Calculations on Sn3Sb2Se6 (P-31m) with PET-MAD-S 1.6 (machine-learned potential) (remark: without LO-TO splitting) yield a highest-frequency Γ mode without LO–TO splitting of 179 cm⁻¹. Calculations on Sc2IrO6 (P4_2/mnm) with MACE-MPA-0 (machine-learned potential) (remark: without LO-TO splitting) yield a highest-frequency Γ mode without LO–TO splitting of 697 cm⁻¹. Calculations on GaBiTe2 (R-3m) with PBEsol (remark: without LO-TO splitting) yield a highest-frequency Γ mode without LO–TO splitting of 118 cm⁻¹. With PET-OMat-S (machine-learned potential), we obtain for HfNb2WN4 (P-6m2) (remark: without LO-TO splitting) a highest-frequency Γ mode without LO–TO splitting of 636 cm⁻¹. With MACE-MPA-0 (machine-learned potential), we obtain for Ba2HfOS3 (Immm) (remark: without LO-TO splitting) a highest-frequency Γ mode without LO–TO splitting of 280 cm⁻¹. Calculations on GaAl3BAs5 (R3m) with PBEsol (remark: without LO-TO splitting) yield a highest-frequency Γ mode without LO–TO splitting of 632 cm⁻¹. Calculations on Ga6PAs5 (C2) with PBEsol (remark: without LO-TO splitting) yield a highest-frequency Γ mode without LO–TO splitting of 346 cm⁻¹. Calculations on Pt2Cu5 (C2/c) with MEAM (force field) (remark: without LO-TO splitting) yield a highest-frequency Γ mode without LO–TO splitting of 202 cm⁻¹. With MACE-MPA-0 (machine-learned potential), we obtain for Pd2NiSb6 (P-31m) (remark: without LO-TO splitting) a highest-frequency Γ mode without LO–TO splitting of 195 cm⁻¹. Calculations on Cs2SnBrI3 (Immm) with PET-OMat-S (machine-learned potential) (remark: without LO-TO splitting) yield a highest-frequency Γ mode without LO–TO splitting of 84 cm⁻¹. Calculations on Ba3Ge4 (Immm) with PET-MAD-S 1.6 (machine-learned potential) (remark: without LO-TO splitting) yield a highest-frequency Γ mode without LO–TO splitting of 230 cm⁻¹. Calculations on Fe2Co3Ni4 (C2/m) with PBEsol (remark: without LO-TO splitting) yield a highest-frequency Γ mode without LO–TO splitting of 290 cm⁻¹. With PBEsol, we obtain for Mg3Y3RhPd2 (P-62m) (remark: without LO-TO splitting) a highest-frequency Γ mode without LO–TO splitting of 294 cm⁻¹. Calculations on Nb2In5 (P4/mbm) with PET-OMAD-S (machine-learned potential) (remark: without LO-TO splitting) yield a highest-frequency Γ mode without LO–TO splitting of 213 cm⁻¹. Calculations on Li6S2Se (I4/mmm) with PET-OMat-S (machine-learned potential) (remark: without LO-TO splitting) yield a highest-frequency Γ mode without LO–TO splitting of 467 cm⁻¹. Calculations on HgZn4STe4 (Imm2) with MACE-MPA-0 (machine-learned potential) (remark: without LO-TO splitting) yield a highest-frequency Γ mode without LO–TO splitting of 265 cm⁻¹.